DFT results

According to PET-OMat-S (machine-learned potential), the (100) surface of U2Ni2In (space group P4/mbm) (7.4 Å film) has a surface energy σ of 1.4 J/m2.

According to HSE06, the (0 0 1) surface of orthorhombic Ca2MgS3 (space group No. 71) (11.6-Å-thick slab) has an E_vac − E_VBM of 4.8 eV.

According to r2SCAN+D3(BJ), a Ga-for-Sn substitution in hexagonal SnSSe (space group No. 186) (1 in every 8 substituted) has a substitutional energy of 0.7 eV.

According to SCAN+rVV10, Lu2O2Se (space group P63/mmc) has a conduction-band effective mass of 0.39 m_0.

At the r2SCAN level, the (1 1 0) surface of tetragonal ZrTa2NbN4 (space group No. 99) (4.4-Å-thick slab) shows a surface energy σ of 1.4 J/m2.

According to MACE-MPA-0 (machine-learned potential), Ge substituting for C (site 3 of 3) in Ta6C3N (space group R3) (1 in 12) has a substitutional energy of 3.8 eV.

At the PET-OMat-S (machine-learned potential) level, tetragonal FeRhCo2 (space group No. 119) shows a cell volume per atom of 12 Å³ per atom.

At the LDA level, the (1 0 0) surface of monoclinic ordered Hf0.5Ti0.5N (space group No. 12) (4.6-Å-thick slab) shows a vacuum work function of 3.7 eV.

At the MACE-MPA-0 (machine-learned potential) level, a neutral O self-interstitial in rhombohedral Ba2LaTaO6 (space group No. 148) (30-atom supercell, referenced to the pure elements) shows an energy of formation of 0.6 eV.

According to vdW-DF, tetragonal ScNi2Au (space group No. 123) (remark: doubtful) has a density of states N(E) averaged over approximately E_F ± 0.4 eV of 0.403 states/eV per atom.

According to PBEsol, a Zn-for-Ga substitution in tetragonal YPt6Ga (space group No. 123) (1 in every 4 substituted) has a density of states N(E) averaged over approximately E_F ± 0.4 eV of 0.607 states/eV per atom.

At the r2SCAN level, a Ge-for-C substitution (next to 4 W) in trigonal W2TiSiC4 (space group No. 156) (1 in every 16 substituted) shows an a-axis lattice constant of 3.237 Å, a c-axis lattice parameter of 11.18 Å, an average distance from the dopant site to its 4 nearest neighbors of 2.491 Å and a relative variation of the volume per atom of 3.636 %.

At the r2SCAN level, a Zn-for-Al substitution in trigonal In2GaAlAs4 (space group No. 156) (1 in every 4 substituted) shows an a-axis lattice constant of 4.136 Å, a c-axis lattice parameter of 13.77 Å, an average distance from the dopant site to its 4 nearest neighbors of 2.485 Å and a relative variation of the volume per atom of -0.374 %.

At the HSE06 level, a Cd-for-Al substitution (next to 2 As and 2 Sb) in orthorhombic GaAl3As3Sb (space group No. 38) (1 in every 12 substituted) shows a computed largest energy gap near the Fermi level of 0.246 eV and a computed ε(lowest unoccupied) − ε(highest occupied) of 0.000 eV.

At the LDA level, a neutral C self-interstitial in triclinic Hf2Ta3NbC6 (space group No. 2) (24-site supercell) shows a density of states N(E) averaged over approximately E_F ± 0.4 eV of 0.291 states/eV per atom.

At the PBEsol level, a neutral Rh vacancy (4-fold site) in SrRh2Zn2 (space group I4/mmm) (30-atom cell, from the pure elements) shows an energy of formation of 0.5 eV.

According to LDA, rhombohedral Mn2PdNiSb2 (space group No. 160) (+2% biaxial strain in the (0001) plane ({111} of the parent cubic lattice)) has a density of states N(E) averaged over approximately E_F ± 0.4 eV of 0.331 states/eV per atom, a spin polarization P close to the Fermi level of 50.85 % and a maximum local spin moment of 3.643 μB.

At the HSE06 level, trigonal V2Mo7 (space group No. 164) shows a density of states N(E) averaged over approximately E_F ± 0.4 eV of 0.432 states/eV per atom.

According to r2SCAN, a neutral vacancy on the Ag sublattice in triclinic PdAg2F5 (space group No. 2) (32-site supercell) has a mean radial shift ⟨Δr⟩ of the defect's first neighbours (negative if inward) of 0.134 Å and a largest displacement magnitude among host-lattice atoms of 0.359 Å.

According to r2SCAN, monoclinic Ge5Te6 (space group No. 12) has a density of states N(E) averaged over approximately E_F ± 0.4 eV of 0.481 states/eV per atom.

According to rVV10, a sheet of MnCoSe2 (space group P-4m2) (2 layers) (remark: doubtful) has a cleaving energy of 0.5 J/m2.

According to PBEsol+SOC, a Re-for-Ta substitution in wolframite-type gallium tantalate (1 in every 4 substituted) (remark: doubtful: the moment doesn't fit the electron count, so bands are partly filled on this k-mesh) has a total spin magnetic moment of the cell of 1.876 μB, a maximum local spin moment of 1.334 μB and a maximum absolute m_orb over all atomic sites of 0.283 μB.

According to mBEEF, tetragonal La2Ir4AsP3 (space group No. 115) has a density of states N(E) averaged over approximately E_F ± 0.4 eV of 0.480 states/eV per atom.

According to r2SCAN, the (11-20) surface of trigonal Sc3HfC2S2 (space group No. 156) (8.5-Å-thick slab) has a nearest-neighbor distance averaged over all atoms of 2.281 Å, a distance between the top and bottom atomic planes of the slab of 7.549 Å and a shortest interatomic contact of 2.140 Å.

At the HSE06 level, the (1 0 0) surface of orthorhombic BaSr2RhO5 (space group No. 71) (3.8-Å-thick slab) shows an electron affinity χ of 2.0 eV.

According to r2SCAN+D3(BJ), Ti4AgZn (space group P4/mmm) has a density of states N(E) averaged over approximately E_F ± 0.4 eV of 0.702 states/eV per atom.

According to HSE06+D3(BJ), a 2D form of monoclinic ordered MoSe1.5Te0.5 (space group No. 6) (1-layer slab) (remark: doubtful: it includes the strain energy of another functional's geometry) has an enthalpy of formation of -0.4 eV per atom.

According to HSE06, a Si-for-Sb substitution in tetragonal Ba2Mg4Sn3Sb (space group No. 115) (1 in every 4 substituted) (remark: doubtful) has a density of states N(E) averaged over approximately E_F ± 0.4 eV of 0.214 states/eV per atom.

At the r2SCAN+D3(BJ) level, a 2D form of orthorhombic SnTeS4 (space group No. 31) (3L) shows a nearest-neighbor distance averaged over all atoms of 2.594 Å, a vertical distance between the top and bottom atoms of 14.97 Å and an average interlayer spacing of 5.964 Å.

At the r2SCAN level, tetragonal TiVMoCo (space group No. 99) shows an a-axis lattice constant of 3.028 Å, a c-axis lattice parameter of 5.971 Å, a density of 7.696 g/cm³, a nearest-neighbor distance averaged over all atoms of 2.583 Å and a shortest interatomic contact of 2.575 Å.

According to optB88-vdW, the (1 1 0) surface of tetragonal tantalum diarsenide (space group No. 139) (9.6-Å-thick slab) has a vacuum work function of 4.5 eV.

According to MACE-MPA-0 (machine-learned potential), the (100) surface of Ge2Te2S (space group Cmc21) (7.7 Å film) has a surface energy σ of 0.2 J/m2.